Calculations on a shorted capacitor of polar (Pca21) ZrO2 (001) between Ti-ended TiB2(0001) electrodes (8 cation planes thick, AlB2-type TiB2 strained to fit the film, abrupt single-domain model, polarization counted from cubic fluorite) with HSE06 band edges on the r2SCAN+rVV10 line-up (remark: this method missed its lab check; the film became distorted at an interface) yield an electron injection barrier at the electrode from which the polarization points away of 1.18 eV, an electron Schottky barrier height with polarization pointing toward the interface of 0.81 eV, a hole barrier Φ$_{h}$ at the interface with negative bound polarization charge of 4.37 eV and a hole Schottky barrier height with polarization pointing toward the interface of 4.73 eV.

Calculations on a metal-ferroelectric-metal stack of (001)-oriented P4mm KNbO$_{3}$ and Rh(001) electrodes at zero bias (16 cation planes thick, ending in NbO2 below and KO above, fcc Rh strained to fit the film, abrupt single-domain model, polarized toward the top interface, reached by spontaneous reversal from the opposite polarity) with LDA on r2SCAN+rVV10 geometries (remark: the same calculation in HSE06 missed its lab check; a band edge is near the Fermi level in r2SCAN+rVV10, so carriers may spill into the film) yield an electron injection barrier at the electrode from which the polarization points away of 0.07 eV, an electron Schottky barrier height with polarization pointing toward the interface of -0.06 eV, a hole barrier Φ$_{h}$ at the interface with negative bound polarization charge of 1.45 eV and a hole Schottky barrier height with polarization pointing toward the interface of 1.58 eV.

Calculations on a short-circuited Cr(110)/ZrO$_{2}$(001)/Cr(110) capacitor with a polar Pca2_1 film (8 cation planes thick, bcc Cr strained to fit the film, abrupt single-domain model, polarization counted from cubic fluorite) with PBEsol with a finer k-mesh on r2SCAN+rVV10 geometries (remark: the same calculation in HSE06 missed its lab check) yield an electron injection barrier at the electrode from which the polarization points away of 1.13 eV, an electron Schottky barrier height with polarization pointing toward the interface of 0.97 eV, a hole barrier Φ$_{h}$ at the interface with negative bound polarization charge of 2.74 eV and a hole Schottky barrier height with polarization pointing toward the interface of 2.89 eV.

Calculations on a short-circuited Ru(0001)/Hf$_{0.5}$Zr$_{0.5}$O$_{2}$(111)/Ru(0001) capacitor with a polar Pca2_1 film (6 cation planes thick, ordered alloy, hcp Ru strained to fit the film, abrupt single-domain model, polarization counted from cubic fluorite, with Ta in place of the metal of the electrode's first plane at its top interface, polarized away from the top interface) with TASK on r2SCAN+rVV10 geometries (remark: the same calculation in HSE06 missed its lab check; an electrode reconstructed) yield an electron injection barrier at the electrode from which the polarization points away of 1.58 eV, an electron Schottky barrier height with polarization pointing toward the interface of 2.41 eV, a hole barrier Φ$_{h}$ at the interface with negative bound polarization charge of 3.73 eV and a hole Schottky barrier height with polarization pointing toward the interface of 2.90 eV.

With RPBE on r2SCAN+rVV10 geometries, we obtain for a wurtzite-structured ZnO(0001) thin film with cobalt (0001) top and bottom electrodes shorted together (8 cation planes thick, hcp Co strained to fit the film, abrupt single-domain model) (remark: the same calculation in HSE06 missed its lab check; an electrode reconstructed; carriers spilled into the film in r2SCAN+rVV10, so barriers and fields reflect a pinned band edge, not the interface) an electron injection barrier at the electrode from which the polarization points away of -0.72 eV, an electron Schottky barrier height with polarization pointing toward the interface of 0.10 eV, a hole barrier Φ$_{h}$ at the interface with negative bound polarization charge of 1.62 eV and a hole Schottky barrier height with polarization pointing toward the interface of 0.81 eV.

Calculations on a shorted MIM capacitor with a wurtzite AlN(0001) dielectric and Pt(111) electrodes (8 cation planes thick, fcc Pt strained to fit the film, single domain, with 1/3 F added for each outermost cation at its top interface, polarized toward the top interface) with PBEsol on r2SCAN+rVV10 geometries (remark: the same calculation in HSE06 missed its lab check; an electrode reconstructed) yield an electron injection barrier at the electrode from which the polarization points away of 2.94 eV, an electron Schottky barrier height with polarization pointing toward the interface of 2.42 eV, a hole barrier Φ$_{h}$ at the interface with negative bound polarization charge of 1.26 eV and a hole Schottky barrier height with polarization pointing toward the interface of 1.78 eV.

With HSE06 band edges on the r2SCAN+rVV10 line-up, we obtain for a capacitor at V = 0 (film: wurtzite AlN (0001), both electrodes: TiN (111) with Ti termination) (8 cation planes thick, rock-salt TiN strained to fit the film, abrupt single-domain model, with 1/3 N added for each outermost cation at its top interface, polarized away from the top interface) (remark: this method missed its lab check) an electron injection barrier at the electrode from which the polarization points away of 3.07 eV, an electron Schottky barrier height with polarization pointing toward the interface of 2.60 eV, a hole barrier Φ$_{h}$ at the interface with negative bound polarization charge of 2.59 eV and a hole Schottky barrier height with polarization pointing toward the interface of 3.06 eV.

With RPBE on r2SCAN+rVV10 geometries, we obtain for a capacitor at V = 0 (film: wurtzite Zn$_{0.67}$Mg$_{0.33}$O (0001), both electrodes: NiSi$_{2}$ (111) with Si termination) (8 cation planes thick, ordered alloy with zigzag chains of the rarer cation, fluorite-type NiSi2 strained to fit the film, abrupt single-domain model) (remark: the same calculation in HSE06 missed its lab check; carriers spilled into the film in r2SCAN+rVV10, so barriers and fields reflect a pinned band edge, not the interface) an electron injection barrier at the electrode from which the polarization points away of -0.30 eV, an electron Schottky barrier height with polarization pointing toward the interface of -0.32 eV, a hole barrier Φ$_{h}$ at the interface with negative bound polarization charge of 2.14 eV and a hole Schottky barrier height with polarization pointing toward the interface of 2.17 eV.

Calculations on a short-circuited Pd(111)/Hf$_{0.5}$Zr$_{0.5}$O$_{2}$(001)/Pd(111) capacitor with a polar Pca2_1 film (8 cation planes thick, ordered alloy, fcc Pd strained to fit the film, abrupt single-domain model, polarization counted from cubic fluorite) with self-consistent HSE06 on r2SCAN+rVV10 geometries (remark: the same calculation in HSE06 missed its lab check; the electrode is strained by up to 5.4%; a hybrid is unreliable in the metal) yield an electron injection barrier at the electrode from which the polarization points away of 2.85 eV, an electron Schottky barrier height with polarization pointing toward the interface of 3.53 eV, a hole barrier Φ$_{h}$ at the interface with negative bound polarization charge of 2.91 eV and a hole Schottky barrier height with polarization pointing toward the interface of 2.23 eV.

With TASK on r2SCAN+rVV10 geometries, we obtain for a shorted capacitor of polar (Pca21) ZrO2 (001) between Ti-ended TiN(111) electrodes (8 cation planes thick, rock-salt TiN strained to fit the film, abrupt single-domain model, polarization counted from cubic fluorite, with 1/2 H added for each outermost cation at its top interface, polarized toward the top interface) (remark: the same calculation in HSE06 missed its lab check) an electron injection barrier at the electrode from which the polarization points away of 1.08 eV, an electron Schottky barrier height with polarization pointing toward the interface of 0.84 eV, a hole barrier Φ$_{h}$ at the interface with negative bound polarization charge of 4.05 eV and a hole Schottky barrier height with polarization pointing toward the interface of 4.29 eV.

With RPBE on r2SCAN+rVV10 geometries, we obtain for (001)-oriented tetragonal P4mm BaTiO$_{3}$ sandwiched between SrO-terminated SrRuO$_{3}$(001) (bottom) and Pd(001) (top), with the electrodes shorted (17 cation planes thick, ending in TiO2, cubic perovskite SrRuO3 and fcc Pd strained to fit the film, abrupt single-domain model, polarized away from the top interface) (remark: the same calculation in HSE06 missed its lab check; sensitive to spin; a band edge is near the Fermi level in r2SCAN+rVV10, so carriers may spill into the film) an electron injection barrier at the electrode from which the polarization points away of 0.41 eV, an electron Schottky barrier height with polarization pointing toward the interface of 0.03 eV, a hole barrier Φ$_{h}$ at the interface with negative bound polarization charge of 1.49 eV and a hole Schottky barrier height with polarization pointing toward the interface of 1.87 eV.

Calculations on a shorted capacitor of polar (Pca21) ZrO2 (001) between W(110) electrodes (8 cation planes thick, bcc W strained to fit the film, abrupt single-domain model, polarization counted from cubic fluorite, with 1/2 N added for each outermost cation at its top interface, polarized toward the top interface) with r2SCAN+rVV10 (remark: the same calculation in HSE06 missed its lab check) yield an electron injection barrier at the electrode from which the polarization points away of 1.54 eV, an electron Schottky barrier height with polarization pointing toward the interface of 1.46 eV, a hole barrier Φ$_{h}$ at the interface with negative bound polarization charge of 2.89 eV and a hole Schottky barrier height with polarization pointing toward the interface of 2.96 eV.